DFT results

[r2SCAN meta-GGA] CsRbSe (space group P42/mmc, tetragonal): volume = 47.1 Å³ per atom
[DFT (PBEsol)] MgHf3N4 (space group Pm-3m, cubic), sheared by +1.2% between the [001] and [110] axes (remark: without LO-TO splitting): top optical phonon = 545 cm⁻¹
[DFT (PBEsol)] MgScCu4 (space group F-43m), -2% uniaxial strain along [111] (remark: without LO-TO splitting): top optical phonon = 318 cm⁻¹
[r2SCAN+rVV10] MgZn3SeTe2S (space group Pm, monoclinic): mean electron mass = 0.15 electron masses
[HSE06+D3(BJ)] HfNI (space group P4/nmm): theoretical smallest direct gap = 3.294 eV
[AM05] Cd3STe2 (space group Imm2, orthorhombic), under biaxial strain of -1% in the (001) plane (remark: without LO-TO splitting): top optical phonon = 278 cm⁻¹
[rVV10] Na2ThBr5Cl (space group Cm, monoclinic): energy of formation = -1.99 eV per atom
[optPBE-vdW] ordered Hf1.5Zr0.5S (space group P-3m1, trigonal): volume = 19.8 Å³ per atom